self-trapped holes (a peroxide at charge +2) in amorphous In-Ga-Zn oxide (In:Ga:Zn = 1:3:2) (on atoms within a few Å of an O site at the top of the valence band, originally bonded to Ga at 1.84 Å, Ga at 1.86 Å, Zn at 1.97 Å) was studied in HISS (remark: a learned potential made the glass; not checked against measurements, and a related check on crystals missed; a single hole may be bound too weakly; one site in one model), where its effective correlation energy U equals -0.50 eV. Within HSE06 (relaxed in HSE06), N on O's site in amorphous InGaZnO4 (at an O site originally bonded to Zn at 1.97 Å, In at 2.06 Å, In at 2.20 Å, In at 2.21 Å) (remark: a learned potential made the glass; not checked against measurements, and a related check on crystals missed; one site in one model) is found to have an effective correlation energy U of 0.54 eV. Within HISS, hydrogen interstitial near the interface between monoclinic HfO2(001) and amorphous SiO2 (1.5 Å deep in the amorphous SiO2 measured from interface #1, number of bonds: 1 to O for charge +1 e, 1 to Si for charge -1 e) (remark: one site in one model; the H stays a proton, with its electrons on the stack's own atoms; the same calculation in HSE06 missed its lab check) is found to have an effective correlation energy U (charge 0) of -2.43 eV. near-interfacial O_i defect in an a-Al2O3/a-InGaZn4O7 stack (0.6 Å from interface 2 on the amorphous InGaZn4O7 side, bonds to 1 In, 1 O, 1 Zn in charge state 0 and to 1 Al, 2 In, 1 Zn in charge state -2) was studied in DFT (r2SCAN) (remark: one site in one model; not converged with the cell's size; the same calculation in HSE06 missed its lab check), where its effective correlation energy U (charge -1) equals -0.11 eV. Within HSE06 (relaxed in HSE06), N_O in amorphous In-Ga-Zn-O (In:Ga:Zn = 1:2:1) (at an O site originally bonded to Ga at 1.84 Å, Zn at 1.88 Å, Ga at 1.88 Å) (remark: a learned potential made the glass; not checked against measurements, and a related check on crystals missed; one site in one model; may include the glass's own relaxation) is found to have an effective correlation energy U of -0.64 eV. an O vacancy near the interface of amorphous Al2O3 on amorphous In3GaZn2O8 (2.1 Å into the amorphous Al2O3 from interface 2, at a site bonded to 2 Al) was studied in HISS (remark: one site in one model; not converged with the cell's size; a lower structure may be missing; the same calculation in HSE06 missed its lab check), where its effective correlation energy U (charge +1) equals -1.65 eV. the O2 interstitial in amorphous In-Ga oxide with a cation ratio of In:Ga = 1:1 (at the edge of a void, where it stays an S = 1 O2 molecule at net charge 0, neither O attached to a metal atom) was studied in HISS (remark: a learned potential made the glass; not checked against measurements, and a related check on crystals missed; one site in one model), where its effective correlation energy U equals -0.37 eV. Within DFT (r2SCAN), H interstitial near the SiO2–Si(111) interface (depth 2.5 Å in Si (interface 2), bonded to 2 Si in charge state +1 and to 1 Si in charge state -1) (remark: one site in one model; the same calculation in HSE06 missed its lab check) is found to have an effective correlation energy U (charge 0) of -0.05 eV. N_O in amorphous In-Ga-Zn-O (In:Ga:Zn = 4:1:1) (first coordination shell of the O site before defect formation: Ga 2.00 Å, Zn 2.07 Å, In 2.27 Å, In 2.30 Å) was studied in hybrid DFT (HSE06) (remark: a learned potential made the glass; not checked against measurements, and a related check on crystals missed; a single hole may be bound too weakly; one site in one model; includes a lasting rearrangement of the glass), where its effective correlation energy U equals -0.64 eV. Within DD-PBE0, N on O's site in amorphous Ga-Zn oxide (Ga:Zn = 2:1) (at an O site originally bonded to Ga at 1.85 Å, Ga at 1.92 Å, Zn at 2.20 Å, Zn at 2.24 Å) (remark: a learned potential made the glass; not checked against measurements, and a related check on crystals missed; a single hole may be bound too weakly; one site in one model; may include the glass's own relaxation) is found to have an effective correlation energy U of 0.29 eV. N_O in amorphous In-Ga-Zn-O (In:Ga:Zn = 2:1:2) (on a host O site, original nearest neighbours Ga (1.82 Å), Ga (1.85 Å) and Zn (1.98 Å)) was studied in DD-PBE0 (remark: a learned potential made the glass; not checked against measurements, and a related check on crystals missed; a single hole may be bound too weakly; one site in one model), where its effective correlation energy U equals 0.07 eV. Within HISS, N on O's site in amorphous In-Ga-Zn oxide (In:Ga:Zn = 3:1:1) (at an O site originally bonded to Ga at 1.83 Å, In at 2.07 Å, In at 2.20 Å) (remark: a learned potential made the glass; not checked against measurements, and a related check on crystals missed; a single hole may be bound too weakly; one site in one model) is found to have an effective correlation energy U of 0.93 eV.